With r²SCAN, we obtain for InP (F-43m) with Tl on 6.25% of the In sites (1.2×10²¹ cm⁻³) (periodic array of neutral dopants, at the undoped r2SCAN+rVV10 lattice) (remark: not checked against measurements) an average linear lattice expansion if the cell were free to relax of 0.133 %, a lattice strain Δa/a0 normalised by the number of dopant atoms per unit volume of 1.08 Å³ and a theoretical bandgap shift caused solely by the dopants' lattice strain of -0.023 eV.